Simulation summary

Task: estimate the PBEsol + defect scattering theory result for an interstitial N atom (N_i) in nickel monoaluminide (NiAl) [Pm-3m] (remark: not checked against measurements).
Answer: residual resistivity in the dilute limit 12.7 μΩ cm per at.%